With r2SCAN + spin-orbit coupling, we obtain for TlThSe2Cl in P21/m a r2SCAN gap with the coupling of 2.39 eV.
Calculations on CsPbNbS4 in P21/m with r2SCAN + spin-orbit coupling yield a r2SCAN gap with the coupling of 2.30 eV.